Calculated properties

* Ti5Zn4Al (P4/mmm): r²SCAN (remark: doubtful) cell volume per atom 16 Å³/atom
* VCrFe10Pd4 (Cmmm): PET-OMat-S (machine-learned potential) (remark: doubtful: it relaxed to a cell whose proportions differ from the given one's by over 8%) cell volume per atom 13 Å³/atom
* TaV2Ir3Rh3Co3 (P-1): BLYP cell volume per atom 14 Å³/atom
* HfPdZn2 (F-43m): SevenNet-0 (machine-learned potential) cell volume per atom 16 Å³/atom